{"formula": "Pb4Zr3TiO12", "sg": "I4mm", "xc": "DFT-r2SCAN", "hole mass (in the ab plane) [m_e]": 0.53, "hole mass (along c) [m_e]": 1.2}
{"formula": "Y3Mg4Pt4", "sg": "Immm", "xc": "DFT-r2SCAN", "electrons per atom (filled shells, Y 4d)": 2.1, "band centre from the Fermi level (filled shells, Y 4d) [eV]": -2.63, "electrons per atom (filled shells, Pt 5d)": 9.3, "band centre from the Fermi level (filled shells, Pt 5d) [eV]": -3.42}